{"formula": "gas-phase reaction ZnMeCl → ZnCl + Me", "xc": "a collision-limit estimate on r2SCAN-D4//PBE0-D3(BJ)", "remark": "not checked against measurements", "common logarithm of an upper bound on the high-pressure-limit rate constant in s⁻¹ at 200 °C": -14.7, "common logarithm of an upper bound on the high-pressure-limit rate constant in s⁻¹ at 300 °C": -9.0, "common logarithm of an upper bound on the high-pressure-limit rate constant in s⁻¹ at 400 °C": -5.0}
{"formula": "clean W(110)", "case": "reaction CF3C2H4SH → C3H4F3S* + H* (by C-H scission), 1.13 nm² periodic slab, gas held at 10 Pa", "xc": "transition-state theory on rev-vdW-DF2//r2SCAN+rVV10", "remark": "this method missed its lab check on sticking probabilities; with estimated vibrations", "log10 of the net rate per site in s⁻¹ at 150 °C, for this reaction in the absence of competing ones": 4.3, "log10 of the net rate per site in s⁻¹ at 250 °C, for this reaction in the absence of competing ones": 4.3, "log10 of the net rate per site in s⁻¹ at 350 °C, for this reaction in the absence of competing ones": 4.3, "log10 of the net rate per site in s⁻¹ at 450 °C, for this reaction in the absence of competing ones": 4.2}
{"formula": "cubic LiRuGa2", "sg": "Fm-3m", "case": "grain-boundary-free, perfectly rough surfaces (p = 0), orientationally averaged", "xc": "r2SCAN with spin–orbit coupling + a Boltzmann size-effect model", "remark": "not checked against measurements; its bulk resistivity comes from a calculation that missed its lab check", "resistivity of a 5 nm wide square wire at 295 K [uOhm cm]": 40.7, "resistivity of a 10 nm wide square wire at 295 K [uOhm cm]": 31.9, "resistivity of a 20 nm wide square wire at 295 K [uOhm cm]": 27.7, "resistivity of a 50 nm wide square wire at 295 K [uOhm cm]": 25.3}
{"formula": "hydroxylated monoclinic ZrO2 (-111) surface with a bridging OH density of 4.5 nm⁻²", "case": "3-hexyne adsorbed, 1.33 nm² surface unit cell", "xc": "transition-state theory on rev-vdW-DF2//r2SCAN+rVV10", "remark": "not checked against measurements", "Arrhenius activation energy of molecular desorption at 250 °C [eV]": 0.57, "lg(k_des/s⁻¹), molecular desorption, T = 150 °C": 10.2, "lg(k_des/s⁻¹), molecular desorption, T = 250 °C": 11.6, "lg(k_des/s⁻¹), molecular desorption, T = 350 °C": 12.4, "lg(k_des/s⁻¹), molecular desorption, T = 450 °C": 13.0}
{"formula": "trisilylamine adsorbed on Si(100)-(2×1), with one Cl on each dimer atom", "case": "non-dissociative adsorption, θ = 0.85 nm⁻²", "xc": "HSE06-D3//r2SCAN+rVV10", "remark": "not checked against measurements", "electronic adsorption energy ΔE_ads, exothermic negative [eV]": -0.44}
{"formula": "Mo(110), with half a layer of O in threefold hollows (2×1)", "case": "O atom (in OH; bonded to H, and to 3 Mo of the surface; one of 2 alike) of reacted H2O2 (split into 2 × OH (on Mo)), coverage 0.89 per nm²", "xc": "r2SCAN on r2SCAN+rVV10 geometries", "remark": "other products may be lower", "ground-state QTAIM charge of O [e]": -1.27, "Bader atomic charge q(O) in the core-hole final state, hole charge counted [e]": -0.89, "Bader electron gain ΔN of the adsorbate in response to core ionization (overestimates the transferred charge)": 0.45}
{"formula": "a-HfO2 on a-InGaZnO4", "case": "O atom (bonded to 1 Ga at 1.84 Å and 2 In at 2.12 to 2.17 Å; 5.5 Å from the defect's centre; 3.4 Å into the amorphous InGaZnO4 from the interface) at an O vacancy (charge 0; 6.5 Å into the amorphous InGaZnO4 from the interface) in a stack", "xc": "r2SCAN ΔSCF on HSE06 geometries", "remark": "atoms' shifts narrowly missed their lab check; one small model of the interface", "O 1s BE shift (reference: mean peak position inside the amorphous InGaZnO4, defect absent) [eV]": -0.04}
{"formula": "EtSH adsorbed on a free monolayer of h-BN", "case": "coverage 0.74 per nm², intact", "xc": "r2SCAN+rVV10", "smallest interatomic distance between non-bonded adsorbate H and surface B atoms [Å]": 2.86}
{"formula": "gaseous Mo(NtBu)2(NMe2)", "case": "name: bis(tert-butylimido)(dimethylamido)molybdenum", "xc": "ωB97X-D3(BJ)", "q_Hirshfeld(Mo) [e]": 0.62, "Hirshfeld charge on each tert-butylimido ligand [e]": -0.26, "Hirshfeld partial charge of the N(CH3)2 ligand [e]": -0.10, "Hirshfeld spin population on the Mo atom": 0.98, "Hirshfeld spin population on each tert-butylimido ligand": 0.00, "dimethylamido ligand spin population from Hirshfeld analysis": 0.01}
{"formula": "bare Ru(0001)", "case": "reaction HfI4 → HfI3* + I* at a full inhibitor layer of butanal (bound by butanal → C4H7O* + ½ H2; 3.8 per nm²), less one molecule per cell,, 1.57 nm² cell", "xc": "optB88-vdW//r2SCAN+rVV10", "remark": "not checked against measurements; the inhibitors move aside, over an unknown barrier", "reaction energy from the separated reactants to the adsorbed products [eV]": -3.75}
{"formula": "substitutional Mo impurity at a lattice site 2.4 Å beneath the (111) surface of Al", "xc": "rev-vdW-DF2", "h_Mo above the clean-surface top atomic plane [Å]": -2.42, "Mo displacement from the ideal lattice site [Å]": 0.03, "shortest Mo–Al distance [Å]": 2.79, "Bader charge on Mo [e]": -1.23, "max. host atom displacement [Å]": 0.13}
{"formula": "Si vacancy with added H near the interface of SiO2 on Si(001) (model 3)", "case": "located in Si, interface 1 at a distance of 3.4 Å", "xc": "HSE", "remark": "one site in one model; includes a wider rearrangement of the stack; this method missed its lab check", "0/-1 trap level above the silicon valence band edge [eV]": 0.53}
{"formula": "gas-phase dissociative ionization e⁻ + RhCp(NMe3) → RhCp⁺ + NMe3 + 2 e⁻", "xc": "r2SCAN-D4//ωB97X-D3(BJ)", "remark": "not checked against measurements", "0 K thermochemical limit for the reaction [eV]": 7.78}
{"formula": "zinc-blende GaAs", "sg": "F-43m", "case": "interstitial N, charge +1, atom: N with 1 Ga at 1.87 Å and 2 As at 1.90 Å, part of the defect", "xc": "r²SCAN", "N Bader charge q (ground state) [e]": -1.34}
{"formula": "monoclinic HfO2", "sg": "P21/c", "case": "interstitial F next to interstitial H, net spin 0 μB at charge 0 and 1 μB at charge -1", "xc": "HSE06 + one-dimensional multiphonon theory", "remark": "one charge is never the lowest (negative U); from an extrapolated curve; such values missed their lab check badly, and real capture can be far faster", "σn (direct multiphonon, 300 K, q = 0) [cm²]": 2.6e-16, "σn (direct multiphonon, 150 K, q = 0) [cm²]": 2.3e-17, "σn (direct multiphonon, 450 K, q = 0) [cm²]": 8.3e-16, "nonradiative electron capture coefficient at 300 K, direct multiphonon emission, for a center initially in charge state 0 [cm³/s]": 2.4e-09, "thermal activation energy of σn near 300 K, electron capture at q = 0 [eV]": 0.08}
{"formula": "A15 Ta3Sn", "case": "r2SCAN lattice parameters and atomic positions", "xc": "HSE", "ballistic conductance per unit area across the (001) plane [×10¹⁵ S/m²]": 0.591, "ballistic conductance per unit area across the (110) plane [×10¹⁵ S/m²]": 0.621, "ballistic conductance per unit area across the (111) plane [×10¹⁵ S/m²]": 0.626}
{"formula": "H-covered AlN(0001) surface", "case": "reaction GeH4(g) + H* → GeH3* + H2(g) (exchange with a surface group; the molecule's H atom bonds to the surface group's H atom, and the rest of the molecule stays on the surface) at a surface Al atom, 75% H coverage of the top-layer atoms, lateral cell area 1.00 nm²", "xc": "RPBE//r2SCAN+rVV10", "remark": "not checked against measurements", "adsorption energy of the reactant before it reacts (negative values mean binding) [eV]": -0.37, "energy of reaction between isolated reactants and isolated products [eV]": -0.36, "reaction energy from separated reactants to adsorbed products, before desorption [eV]": -0.49, "desorption energy of the gaseous product [eV]": 0.13}
{"formula": "gaseous GeHF2", "case": "name: difluorogermyl radical", "xc": "binary-encounter-Bethe (BEB) theory on Hartree-Fock orbitals with an ωB97M-V threshold", "peak value of the total electron ionisation cross-section Q_ion [Å²]": 4.96}
{"formula": "bixbyite In2O3", "sg": "Ia-3", "case": "beryllium substituting for indium (BeIn), In sublattice position coordinated by 6 O atoms, mean separation 2.19 Å, total spin magnetization 1 μB (charge state 0), 0 μB (charge state -1)", "xc": "HISS", "remark": "the same atoms are lower as another defect; this method missed its lab check", "(0/-) CTL above the VBM [eV]": 1.66, "(0/-) CTL below the CBM [eV]": 1.89}
{"formula": "gaseous AlC4Cl2H10NO in the saturated vapor over solid Al2(dmae)2Cl4", "case": "molecular crystal, space group P21/c, Z = 2 in the primitive cell, hypothetical structure based on the Ga analogue", "xc": "r2SCAN-D4//rev-vdW-DF2", "remark": "the same calculation in rev-vdW-DF2 missed its lab check on differences between like compounds; melting and decomposition are ignored; this method overstates metal-organics' vapor pressures, on average over tenfold", "mole fraction at the temperature giving a vapor pressure of 1 Torr": 0.00037}
{"formula": "wurtzite Ga0.750In0.250N, 180° domain wall, (10-10) wall plane", "case": "zigzag IDB* wall, 1 random configuration, cell size 216 sites", "xc": "r2SCAN+rVV10", "remark": "not checked against measurements", "domain wall energy density [mJ/m²]": 290, "mean domain-wall motion barrier (rigid planar wall, one step) [mJ/m²]": 520}
{"formula": "Al(CH3)2Cl2* → Al(CH3)2Cl* + Cl* on Al/Ni-terminated NiAl(110)", "xc": "rev-vdW-DF2", "remark": "this method puts whole depositions too far uphill", "surface reaction energy ΔE, each adsorbate in its own cell [eV]": -0.06}
{"formula": "BF3 adsorbed on α-cristobalite SiO2(101) with 2.4 OSiMe3 and 2.4 OH per nm²", "case": "coverage 0.61 per nm², intact", "xc": "HSE06-D3//r2SCAN+rVV10", "remark": "not checked against measurements; distant slab atoms move, so it may depend on the cell's size; one of several forms of this termination", "electronic adsorption energy ΔE_ads, exothermic negative [eV]": -0.50}
{"formula": "c-[C(CHC)CCHCHCH]* → CCHCHCHCCHC* on Rh(211)", "xc": "rev-vdW-DF2", "remark": "this method missed its lab check", "Ea from the adsorbed reactant [eV]": 0.97}
{"formula": "CCHCHCCHO adsorbate on Ir(111)", "xc": "rev-vdW-DF2", "total net Bader charge summed over the adsorbate atoms [e]": -0.79, "Δφ on adsorption at 1.03 nm² per adsorbate [eV]": -0.89, "highest-frequency harmonic mode of the adsorbate [cm⁻¹]": 3058}
{"formula": "electron-impact ion-pair formation from gas-phase HOCl giving OH⁺ and Cl⁻", "xc": "ωB97M-V//ωB97X-D3(BJ)", "remark": "not checked against measurements", "0 K thermochemical limit for the reaction [eV]": 11.77}
{"formula": "Cl on O's site in amorphous In-Ga-Zn oxide (In:Ga:Zn = 3:1:1)", "case": "at an O site originally bonded to Ga at 1.85 Å, Ga at 1.95 Å, In at 2.16 Å", "xc": "r²SCAN", "remark": "a learned potential made the glass; not checked against measurements; one site in one model; in a larger cell the conduction band may take its electrons", "(+/-) CTL below the CBM [eV]": -1.71}
{"formula": "amorphous In-Ga-Zn oxide (In:Ga:Zn = 1:3:2)", "case": "O atom (neighbours Ga at 1.83 Å (which has 3 O), In at 2.07 Å (5 O), In at 2.28 Å (6 O); 3.05 Å from the defect) at an O vacancy (charge +1; the missing O was bonded to 1 In and 2 Ga; nearest metals Ga at 1.8 Å, Ga at 1.8 Å, In at 2.5 Å, Ga at 3.0 Å and Zn at 3.2 Å)", "xc": "r²SCAN", "remark": "a learned potential made the glass; this form is never the stable one in HSE06", "integrated s spin density within the atom's PAW sphere [electrons]": 0.004, "spin-up minus spin-down p occupancy of the atom's PAW sphere [electrons]": 0.073}
{"formula": "reactant complex of the gas-phase reaction Mo(MeCp)(CO)(NO) + HOSiH2OSiH2OH → MoH(OSiH2OSiH2OH)(MeCp)(CO)(NO)", "case": "singlet; second reactant: a molecular model of a pair of neighbouring silanols; surface modeled: silica", "xc": "ωB97X-D3(BJ)", "S − S(separated reactants) at 298 K and 1 bar [J/(mol K)]": -216.2, "additional inter-reactant Mo–Si bond distance [Å]": 2.49, "Mayer bond order for the additional inter-reactant Mo-Si bond": 0.72, "additional inter-reactant Mo–H bond distance [Å]": 1.73, "Mayer bond order for the additional inter-reactant Mo-H bond": 0.61, "net Hirshfeld charge on the first reactant moiety [e]": 0.19}
{"formula": "molybdenum interstitial in amorphous Ti47N33O20", "case": "optimized from starting points in the largest free-volume pockets, avg. over sites", "xc": "r²SCAN", "remark": "this method missed its lab check; a learned potential made the glass; the glass settled further at some sites; other atoms move most in some hops; single hops understate the barrier to diffusion", "smallest single-jump activation barrier [eV]": 1.57, "E_sol(TS) of the lowest-barrier hop, ref. bulk Mo [eV]": 3.00}
{"formula": "gas-phase dissociation Sn(OtBu)3 → Sn(OtBu)2 + OtBu", "xc": "r2SCAN-D4//ωB97X-D3(BJ)", "remark": "not checked against measurements", "BDE(0 K) [eV]": 1.51}
{"formula": "tetragonal PbTiO3", "sg": "P4mm", "case": "ruthenium interstitial (Ru_{i})", "xc": "DD-RSH-CAM", "remark": "a lower state may be missing; less sure for a partly filled d or f shell; this method missed its lab check", "(4+/3+) CTL above the VBM [eV]": 0.79, "(4+/3+) CTL below the CBM [eV]": 3.09, "(3+/2+) CTL above the VBM [eV]": 1.43, "(3+/2+) CTL below the CBM [eV]": 2.45, "(2+/+) CTL above the VBM [eV]": 1.75, "(2+/+) CTL below the CBM [eV]": 2.13}